First-principles data

Calculations on CoAg2Cu (space group R3m) with DFT (PBEsol) yield a bulk elastic modulus of 147 GPa.
Calculations on the Co_Rh defect in Mg2RhAl3 (space group No. 166) (1 in 4) with DFT (PBEsol) yield a near-Fermi-level density of states (DOS, window half-width ≈ 0.4 eV) of 0.382 states/eV per atom.